| compound | symmetry | system | method | remark | surface energy γ [J/m^2] |
|---|---|---|---|---|---|
| InGa₂AsSb₂(112̄0) slab | #156 | slab thickness = 8.8 Å | BLYP | doubtful: it includes the strain energy of another functional's geometry | 0.22 |
| ordered PdGe₀.₅Si₀.₅(100) slab | #31 | slab thickness = 3.5 Å | GGA-PBEsol | doubtful: it includes the strain energy of another functional's geometry | 1.26 |
| Ti3CN2 | I4/mmm | (001) surface, 6.4 Å film | PET-MAD-S 1.6 (machine-learned potential) | - | 1.38 |
| gamma-TiCu | P4/nmm | (001) surface, 11.8 Å film | GGA-PBE | - | 2.52 |
| NiIrSi₂(100) slab | #31 | slab thickness = 5.2 Å | GGA-PBEsol | - | 2.22 |
| SnS₂(110) slab | #122 | slab thickness = 8.7 Å | GGA-PBE | - | 0.49 |
| PbSi₂Ge₃(010) slab | #44 | slab thickness = 6.1 Å | GGA-PBEsol | - | 0.98 |
| hexagonal FeGe(101̄0) slab | - | slab thickness = 7.2 Å | GGA-PBE | - | 1.32 |